DFT results

[optB88-vdW//rev-vdW-DF2] HBr adsorbed on Si-terminated hexagonal MoSi2(10-11) (remark: the same calculation in rev-vdW-DF2 missed its lab check on binding energies): ΔG_ads (harmonic approximation, 200 °C, 10 Pa) = 0.68 eV, ΔG_ads (harmonic approximation, 300 °C, 10 Pa) = 0.88 eV, ΔG_ads (harmonic approximation, 400 °C, 10 Pa) = 1.08 eV
[r²SCAN with semicore states] a-InGaZnO4 cooled at a rate of 270 × 10¹² K/s, Ga atom (bonded to 5 O at 1.82 to 2.02 Å), defect-free, melt-quenched sample 7 (remark: such values missed their lab check; a learned potential made the glass): ⁷¹Ga QCC (C_Q) = -11.6 MHz
[r2SCAN] interstitial H in amorphous In-Ga-Zn-O with an In:Ga:Zn atomic ratio of 3:2:1, S5 (174-atom structural model) (remark: a learned potential made the glass; not checked against measurements; the RPA puts such levels lower in energy): depth of the (+1/-1) level below the conduction band edge with each charge state at its most stable site and only the hydride counted at -1 = -1.09 eV, +1/-1 transition level depth below the conduction band edge, from the global-minimum site of each charge state = -0.70 eV
[rev-vdW-DF2] outward O diffusion at Al-terminated θ-CuAl2(001), least tightly bound of 4 adsorbed O per cell (5.5 per nm²), returning to its most stable surface site from its most stable site up to 2.15 Å below, with the others kept on the surface (remark: not checked against measurements): overall electronic energy barrier (w/o ZPVE) = 0.93 eV, ΔE_ZPE (transition state minus initial state) = -0.02 eV, kinetic prefactor (300 °C) = 7.2e+12 s⁻¹
[ωB97M-V//ωB97X-D3(BJ)] gaseous Si(NEtMe)(OMe)2, name: (ethylmethylamido)dimethoxosilicon: weight of Si-centered 3p orbitals in the vertical-ionization hole orbital = 34 %, weight of Si-centered 3s orbitals in the vertical-ionization hole orbital = 22 %, weight of N-centered 2p orbitals in the vertical-ionization hole orbital = 18 %, weight of O-centered 2p orbitals in the vertical-ionization hole orbital = 10 %, weight of C-centered 2p orbitals in the vertical-ionization hole orbital = 6 %, proportion of the orbital vacated on vertical ionisation lying outside the occupied shells of the free atoms = 5 %
[transition-state theory on HSE06-D3(BJ)//r²SCAN+rVV10] amorphous WO3 slab with a surface OH density of 4.1 per nm², modeling the native oxide on tungsten, reaction BuPO3H2 → PC4H11O3(H)* (in which the surface's O-H bond parts, with what it took from the surface in brackets; BuPO3H2 = butylphosphonic acid), 1.46 nm² supercell, gas pressure 10 Pa (remark: r2SCAN+rVV10 missed its lab check on sticking probabilities; no saddle was found; one patch of a glass that a learned potential made): log10(r_fwd / s⁻¹) per site at 250 °C, reverse reaction neglected = 4.3
[r²SCAN-D4//PBE0-D3(BJ)] gas-phase reaction SbH2(NHtBu) → SbH2(NH2) + Me2C=CH2 (remark: not checked against measurements): enthalpy change of the reaction at 298 K = 63.4 kJ mol⁻¹
[PBEsol ΔSCF on r²SCAN+rVV10 geometries] hydroxylated monoclinic HfO2(-111), with 2.3 terminal OH and 2.3 bridging OH per nm², surface Hf atom (bonded to 6 O; 1.5 Å below the adsorbate-free surface's top heavy atom) beside the adsorbed product of the step O-H* + (O)2Hf(C5H5)(NMe2)* → (O)3Hf(C5H5)* + HNMe2 (earlier: HfCp(NMe2)3 binds at O-H and loses NMe2 as HNMe2, then the grafted group loses NMe2 as HNMe2 to another O-H), coverage 0.76 per nm² (remark: its lab check passed, but had no case like this; its calibration, in a metal, may not carry over; the product may have lower forms; less sure for a transition metal in a compound): Hf 4f7/2 core ionization energy (relative to the vacuum level of the surface with no adsorbate, calibrated using one experimental peak) = 21.33 eV
[r2SCAN] amorphous indium gallium zinc oxide with an atomic ratio of In:Ga:Zn = 1:1:2, Ga atom (bonded to 5 O at 1.93 to 2.00 Å), defect-free, melt-quenched sample 1 (remark: such values missed their lab check; a learned potential made the glass): ⁷¹Ga QCC (C_Q) = 18.0 MHz, asymmetry η_Q of the quadrupole coupling tensor = 0.53
[PBEsol on rescaled r²SCAN geometries] NiSi2 in Fm-3m, free-standing 1.21 nm diameter [100] nanowire, 48 atoms per repeat, as Ni16Si32 (remark: not checked against measurements): energy per atom relative to the bulk crystal at 0 K = 0.432 eV/atom, excess energy per unit nominal surface area at 0 K = 1.61 J m-2
[RPBE//rev-vdW-DF2] adsorbed CH3C(CH)NH2 on Si-terminated CoSi2(111) (remark: the same calculation in rev-vdW-DF2 missed its lab check): formation energy referenced to gas-phase CH4, NH3 and H2 = 3.59 eV
[r²SCAN+rVV10//rev-vdW-DF2] RuSi in No. 221, (210) slab, outer planes as cut: Si/Ru/Si/Ru at depths of 0.0/0.7/1.3/2.0 Å (remark: not checked against measurements): surface energy (at mid-range chemical potentials) = 2.55 J m-2